Calculated properties

Within ωB97M-V//ωB97X-D3(BJ), the gas-phase dissociation SiFI3⁺ → SiFI2 + I⁺ (remark: not checked against measurements) is found to have a dissociation energy at 0 K of 3.85 eV. a short-circuited W(110)/wurtzite Al0.67Sc0.33N(0001)/W(110) capacitor (6 cation planes thick, ordered alloy with zigzag chains of the rarer cation, bcc W strained to fit the film, abrupt single-domain model, at the interface that the polarization points away from) was studied in r²SCAN+rVV10 (remark: not checked against measurements), where its areal density of contacts from the film's N to the electrode's W equals 18.1 per nm², its shortest length of contacts from the film's N to the electrode's W equals 2.05 Å, its mean length of contacts from the film's N to the electrode's W equals 2.31 Å, its areal density of contacts from the film's Al to the electrode's W equals 18.1 per nm², its shortest length of contacts from the film's Al to the electrode's W equals 2.68 Å and its mean length of contacts from the film's Al to the electrode's W equals 3.05 Å. Within rev-vdW-DF2//r²SCAN+rVV10, the reaction CHO2* → CHO* + O* at a full inhibitor layer of HCOOH (bound by HCOOH → CHO2* + ½ H2; 7.2 per nm²) on bare Mo(110) (1.54 nm² cell) (remark: r2SCAN+rVV10 missed its lab check on layers' densities and losses) is found to have an activation barrier of 1.65 eV. Within DD-RSH-CAM, Be substituting for Ga (Be(Ga)) in beta-gallium oxide (Wyckoff letter i, multiplicity 4, bonded to 4 O, mean bond length 1.85 Å) is found to have a distance from the Be atom to its nearest neighbour, O (charge 0) of 1.61 Å, a displacement of the Be atom from the lattice site (charge 0) of 0.27 Å, a distance from the Be atom to its nearest neighbour, O (charge -1) of 1.65 Å and a displacement of the Be atom from the lattice site (charge -1) of 0.08 Å. Within scalar-relativistic PBE0, an isolated pair of neutral Y and Sn atoms (lowest electronic state found, relative to the separate atoms) (remark: not checked against measurements) is found to have an interaction energy (0.3 Å apart) of 11401.4 eV, an interaction energy (0.35 Å apart) of 7831.1 eV, an interaction energy (0.4 Å apart) of 5414.1 eV, an interaction energy (0.45 Å apart) of 3842.2 eV, an interaction energy (0.5 Å apart) of 2824.1 eV and an interaction energy (0.6 Å apart) of 1633.5 eV. Within ωB97M-V//r²SCAN+rVV10, CH3F on the hydroxylated (0001) face of alpha-phase Al2O3 bearing 15.3 bridging OH nm⁻² (non-dissociative adsorption, θ = 0.73 nm⁻²) (remark: not checked against measurements) is found to have an adsorption energy (negative if bound) of -0.33 eV. Within hybrid DFT (HSE06), a Sn–H defect pair (Sn(Ge)–H(i)) in α-germanium (total magnetic moment 0 μB for q = +1 and 1 μB for q = 0, metastable configuration at q = +1) (remark: one charge is never the lowest (negative U); the pair isn't bound at some charges; one charge would lose its carrier to a band; such barriers missed their lab check, and real ones can be far lower) is found to have a Marcus capture barrier (electron capture at charge +1) of 2.44 eV, a classical capture barrier from the configuration-coordinate curves (hole capture at charge 0) of 0.09 eV and a Marcus capture barrier (hole capture at charge 0) of 0.10 eV. planar-constrained hexagonal h-AlN with 8.33% of the cations replaced by Ga (zero pressure, one Al44Ga4N48 SQS) was studied in HSE06 on r²SCAN+rVV10 geometries (remark: not checked against measurements), where its energy relative to the wurtzite phase equals 252.8 meV per formula unit. Within HSE06-D3//r²SCAN+rVV10, acetylacetone (enol) adsorbed on bare β-Si3N4(0001) (coverage 0.67 per nm², reacted: split into C5H7O2 (on N and Si) and H (on N), 1 O-H bond opened) (remark: not checked against measurements; the surface is metastable, as it has a lower form; other products may be lower) is found to have a reactive adsorption energy from the gas (negative if exothermic) of -7.80 eV. Within DD-PBE0, self-trapped holes (a peroxide at charge +2) in amorphous In-Ga oxide (In:Ga = 1:1) (on atoms within a few Å of an O site at the top of the valence band, originally bonded to Ga at 1.87 Å, In at 2.04 Å, In at 2.23 Å, Fermi level at the conduction band minimum, against the perfect film) (remark: a learned potential made the glass; not checked against measurements, and a related check on crystals missed; one site in one model) is found to have a formation energy (charge +2) of 3.12 eV. the reaction CH* → C* + H* on Si-terminated CoSi2(111) was studied in harmonic transition-state theory on RPBE//rev-vdW-DF2 (remark: the surface itself rearranges), where its log10 of the forward rate constant in s⁻¹ (200 °C) equals 0.7, its log10 of the forward rate constant in s⁻¹ (300 °C) equals 3.0, its log10 of the forward rate constant in s⁻¹ (400 °C) equals 4.6 and its log10 of the backward rate constant in s⁻¹ (300 °C, per site at unit coverages) equals 7.4. the dissociative attachment process e + GeH3F → H⁻ + GeH2F in the gas phase was studied in CCSD(T)//ωB97X-D3(BJ) (remark: not checked against measurements), where its thermochemical threshold energy at 0 K equals 2.91 eV. Within RPBE ΔSCF on r²SCAN+rVV10 geometries, a Ti atom (bonded to 4 Cl, and to Si of the surface) of intact adsorbed TiCl4 on bare NiSi(010), in the setting Pnma, whose b is the shortest axis (coverage 0.89 per nm²) (remark: its lab check passed, but had no case like this; the thin slab distorts; the surface is metastable, as it has a lower form; may be in another magnetic state; its calibration, in a metal, may not carry over; at best metastable, as a reacted form is lower; less sure for a transition metal in a compound) is found to have a core-level Ti 2p3/2 binding energy (from the Fermi level, calibrated to one measured line) of 454.16 eV. the surface reaction CH3C(CH)NC* + O* ⟶ CH3C(C)NC* + OH* on the Ni(111) slab was studied in optB88-vdW//rev-vdW-DF2 (remark: not checked against measurements), where its reaction energy (each species adsorbed separately) equals -0.06 eV. Within rev-vdW-DF2, the surface reaction CH3O_ads → HCHO_ads + H_ads on single-crystal Ir(211) (remark: this method missed its lab check) is found to have an activation barrier from the adsorbed reactant of 0.43 eV. Within B2GP-PLYP-D3(BJ)//ωB97X-D3(BJ), the gas-phase dissociative ionization e⁻ + InH2I → InHI⁺ + H + 2 e⁻ (remark: not checked against measurements) is found to have a thermochemical threshold energy at 0 K of 9.78 eV. Within hybrid DFT (HSE06), an extra oxygen atom in an interstitial position near the boundary between Al2O3 (amorphous) and In2O3(001) (bixbyite) (interface 2, depth 1.9 Å into a-Al2O3, CN(Al) = 2 and CN(In) = 1 for charge +2, CN(Al) = 4 for charge -2) (remark: one site in one model; the glass itself may hold the carrier; the defect moves or rebonds away from this site; this method missed its lab check) is found to have a transition level above valence band of bixbyite In2O3 (0/-2) of 2.44 eV, a transition level below conduction band of bixbyite In2O3 (0/-2) of 0.16 eV, a transition level above valence band of amorphous Al2O3 (0/-2) of 2.05 eV and a transition level below conduction band of amorphous Al2O3 (0/-2) of 3.39 eV. Within DFT (PBEsol), wurtzite GaN co-doped with Mg (6.25% of cation sites) and Mo (2.08% of cation sites) (zero pressure, one Ga44Mg3MoN48 SQS) (remark: not checked against measurements) is found to have a longitudinal sound speed along c at open circuit of 7.71 km/s. The reaction O-H* + MoO2Cl2 → O-MoO2Cl* + HCl on amorphous WO3 with 4.1 OH per nm² (a model of tungsten's native oxide) (1.46 nm² cell, gas at 10 Pa) was studied in transition-state theory on r²SCAN+rVV10 (remark: this method missed its lab check on sticking probabilities; a lower path may exist; one patch of a glass that a learned potential made; other bonds change too), where its log10 of the net rate per site in s⁻¹, ignoring competing reactions (150 °C) equals 2.6, its log10 of the net rate per site in s⁻¹, ignoring competing reactions (250 °C) equals 1.9, its log10 of the net rate per site in s⁻¹, ignoring competing reactions (350 °C) equals 1.5 and its log10 of the net rate per site in s⁻¹, ignoring competing reactions (450 °C) equals 1.2. An O atom (bonded to 3 In and 1 Zn; 3.53 Å from the defect) at interstitial H (charge -1; as H on metal; nearest metals Zn at 1.7 Å, In at 1.9 Å, Zn at 2.7 Å, In at 2.9 Å and Ga at 3.3 Å) in amorphous-phase InGaZnO4 was studied in HSE06 on r²SCAN geometries (remark: such values missed their lab check; a learned potential made the glass; usually not the lowest form at this charge; includes a lasting rearrangement of the glass), where its quadrupole coupling C_Q of ¹⁷O equals -2.02 MHz. Within HISS, absorbed moisture (a single H2O, molecular or as two -OH groups) in amorphous indium-gallium-zinc oxide with a metal atom ratio of 10:1:1 (at a site beside a void where it rests at charge 0 as two hydroxyls, with O bonded to In at 2.15 Å, In at 2.17 Å, and O bonded to In at 2.22 Å, In at 2.23 Å, In at 2.25 Å, Fermi level at the conduction band minimum, against water vapour) (remark: a learned potential made the glass; not checked against measurements, and a related check on crystals missed; without dispersion; one site in one model) is found to have a formation energy (charge 0) of -1.85 eV. Within DFT (r2SCAN), an O atom (neighbours Ga at 1.89 Å (which has 3 O), Ga at 1.93 Å (5 O), Ga at 1.94 Å (4 O); 2.62 Å from the defect) at an O vacancy holding one H (charge 0; as H on metal; the missing O was bonded to 3 Ga; nearest metals Ga at 1.8 Å, Ga at 1.9 Å, Ga at 2.2 Å, Ga at 3.3 Å and In at 3.9 Å) in amorphous In-Ga mixed oxide with a molar In-to-Ga ratio of 1:5 (remark: a learned potential made the glass; the structure isn't a minimum in HSE06; this form is never the stable one in HSE06) is found to have a net s spin on the atom (in its PAW sphere) of 0.010 electrons and a net p spin on the atom (in its PAW sphere) of 0.046 electrons. wurtzite AlN doped with 16.7% Lu on the cation sites ((0001) epitaxial film, +2% biaxial strain, alloy modeled by one Al40Lu8N48 SQS) was studied in r²SCAN+rVV10, where its effective coordination number of Al equals 4.0, its mean bond length of Al equals 1.920 Å, its effective coordination number of Lu equals 4.1, its mean bond length of Lu equals 2.174 Å, its effective coordination number of N equals 3.8 and its mean bond length of N equals 1.940 Å. Within DFT (r2SCAN), Mo_Re at the (0001) I2 stacking fault in rhenium (Re) (P63/mmc, #194) (remark: not checked against measurements) is found to have a segregation energy (on the site nearest the fault plane, negative if bound) of -0.226 eV.